DFT results

pristine NiAl (110) facet, C atom (bonded to 3 H and C) of intact adsorbed BuSH, 1.08 nm⁻² coverage
functional: r²SCAN ΔSCF on r²SCAN+rVV10 geometries
remark: its lab check passed, but had no case like this; the hole is probably overscreened in this small cell
Fermi-referenced C 1s XPS binding energy calibrated to a single measured peak: 284.96 eV

clean W(110), C atom (in C6H5CoO; bonded to O and Co, and to 3 W of the surface) of reacted CoCp(CO)2 (split into C6H5CoO (on W) and CO (on W)), 0.88 nm⁻² coverage
functional: RPBE ΔSCF on r²SCAN+rVV10 geometries
remark: its lab check passed, but had no case like this; other products may be lower
Fermi-referenced C 1s XPS binding energy calibrated to a single measured peak: 284.38 eV

(101) surface of α-cristobalite SiO2 bearing 2.4 trimethylsiloxy and 2.4 OH groups per square nanometer, C atom (in C5H2F6O2; bonded to O and 2 C, and to C of the surface) of reacted hexafluoroacetylacetone (enol) (turned into C6H5F6O2 (with CH3 from the slab, on Si)), 0.61 nm⁻² coverage
functional: r²SCAN ΔSCF on r²SCAN+rVV10 geometries
remark: its lab check passed, but had no case like this; one of several forms of this termination; other products may be lower
C 1s binding energy (referenced to the vacuum level of the adsorbate-free surface, calibrated to one measured line): 292.40 eV

pristine (-111) facet of m-ZrO2, C atom (in C9H24HfN3; bonded to 2 H, N and C; one of 3 alike) of the adsorbed product of the step Hf(NEtMe)4 → Hf(NEtMe)3* + NEtMe*, 0.75 nm⁻² coverage
functional: r²SCAN ΔSCF on r²SCAN+rVV10 geometries
remark: its lab check passed, but had no case like this; the product may have lower forms
C 1s binding energy (referenced to the vacuum level of the adsorbate-free surface, calibrated to one measured line): 290.73 eV

bare Ru(0001), C atom (bonded to 2 O, and to 3 Ru of the surface) of intact adsorbed CO2, coverage 0.99 per nm²
functional: PBEsol ΔSCF on r²SCAN+rVV10 geometries
Fermi-referenced C 1s XPS binding energy calibrated to a single measured peak: 286.29 eV

clean Mo(110), C atom (bonded to H, 2 C and Ru, and to Mo of the surface; one of 2 alike) of intact adsorbed RuCp2, 0.89 nm⁻² coverage
functional: r²SCAN ΔSCF on r²SCAN+rVV10 geometries
remark: its lab check passed, but had no case like this; partly dissociated, with a bond stretched by over 18%
Fermi-referenced C 1s XPS binding energy calibrated to a single measured peak: 284.31 eV

pristine (001) facet of m-HfO2, C atom (in C2H3O; bonded to O and C, and to O of the surface) of reacted acetic acid (split into C2H3O (on Hf and O) and OH (on Hf)), 0.95 nm⁻² coverage
functional: HSE06 ΔSCF on r²SCAN+rVV10 geometries
remark: its lab check passed, but had no case like this; the surface is metastable, as it has a lower form; other products may be lower; less sure, as electrons probably drifted into a level that the hole pulls down
C 1s binding energy (referenced to the vacuum level of the adsorbate-free surface, calibrated to one measured line): 295.30 eV

H-terminated Si0.5Ge0.5(100)-(2×1) (one H per dimer atom), C atom (in C2H6Ga; bonded to 3 H and Ga; one of 2 alike) of reacted GaMe3 (split into C2H6Ga (on Ge) and CH3 (on Si)), 0.82 nm⁻² coverage
functional: PBEsol ΔSCF on r²SCAN+rVV10 geometries
remark: its lab check passed, but had no case like this; one random arrangement of the alloy; other products may be lower
C 1s binding energy (referenced to the vacuum level of the adsorbate-free surface, calibrated to one measured line): 288.70 eV